| formula | space group | functional | result |
|---|---|---|---|
| IrNiSrBa | R3m, rhombohedral | r²SCAN+rVV10 | shear modulus of elasticity 9.6 GPa; Young's modulus 25.8 GPa; Poisson's ratio ν 0.34; density ρ 6.27 g/cm^3; modulus of hydrostatic compression 20.2 GPa; A^U 21 |
| Fe6O7F5 | C2 | r²SCAN+U | second-order elastic constant C11 228 GPa; second-order elastic constant C12 63.6 GPa; second-order elastic constant C13 105 GPa; second-order elastic constant C22 338 GPa; second-order elastic constant C23 75.0 GPa; second-order elastic constant C33 258 GPa |
| C4H14O6P2Sn | P21/c | r²SCAN+rVV10 | bandgap pressure coefficient α_P 9.6 meV/GPa; calculated bandgap volume deformation potential α_V -0.11 eV; calculated direct band gap deformation potential ∂E_g,dir/∂ln V -0.74 eV; modulus of hydrostatic compression 11.7 GPa |
| AuCu5Pt2 | I4/mmm, tetragonal | r²SCAN | B_0 188 GPa |
| UTh2La3N6 | C2/m, monoclinic | r²SCAN | net magnetic moment μ 0.00 μ_B/atom |
| C20H40Cl2CoN8O6 | P-1, triclinic | r²SCAN+rVV10 | electron density-of-states effective mass 9.8 m_0; N_c at room temperature 7.6e+20 per cm³; spacing of the two lowest conduction bands in the spin channel of the CBM 1.44 eV; exchange splitting between the conduction band minima of the two spin channels 1.77 eV; hole DOS mass m_dh 12 m_0; effective density of states at the valence band edge at room temperature 9.9e+20 per cm³ |
| Ca2LiAtO6 | R-3, rhombohedral | r²SCAN | formation energy from the elements -1.81 eV/atom |
| Zn2Au3Sr3 | Cmcm, orthorhombic | r²SCAN | Fermi-level density of states g(E_F) in the presence of SOC 0.51 per eV per atom |